- elementary reaction MoCl5(ads) + SiI3(ads) → MoCl4(ads) + SiClI3(ads) on Si-terminated hex-MoSi2(10-11): harmonic transition-state theory on r²SCAN+rVV10//rev-vdW-DF2 (remark: the same calculation in rev-vdW-DF2 missed its lab check on barriers; the surface itself rearranges; the path may rise further; a much lower path may exist; only an estimate, as no saddle converged) log10 of the reverse rate coefficient in s⁻¹ per surface site at 300 °C, for unit coverages of the reacting species 3.3